Calculated properties

HSE predicts that Nb2WO8 [Pmmn] has a computed E_gap of 3.1 eV.
r²SCAN predicts that Ga₂Ba₃O₆ [I4/mmm] has a computed E_gap of 1.4 eV.
HSE predicts that Zn₆Ba₅TlLi₅K₆GeF₃₆ [Cm] has a computed E_gap of 5.3 eV.
HSE gives Mg₅Ge₂Te₂ [Cmce] a computed E_gap of 0.0 eV.
r2SCAN+rVV10 gives AlLaCaGeTe₂ [R-3m] a computed E_gap of 0.1 eV.
HSE predicts that Zn₅S₃F₄ [C222₁] has a computed E_gap of 3.5 eV.
HSE predicts that TiHfPt₂Ba₄O₁₂ [P6₃mc] has a computed E_gap of 3.8 eV.
HSE gives Li3Ba3Sm2ScO9 [C2221] (remark: 4f levels left out) a computed E_gap of 4.4 eV.
HSE06+D3 predicts that GeS [P6₃mc] has a computed E_gap of 1.9 eV. In experiments on GeS (orthorhombic, Pnma), the band gap is 1.8 eV.
r2SCAN+U predicts that AlCdO₂ [R-3m] has a computed E_gap of 0.0 eV.
HSE predicts that half-Heusler TiNiSn [F-43m] has a computed E_gap of 0.6 eV.
r²SCAN predicts that WMgC₂ [R-3m] has a computed E_gap of 0.0 eV.